* tritin tetroxide in P2₁/c, Lu(Sn) (3-fold site), 1 in 12: BEEF-vdW substitution energy -2.0 eV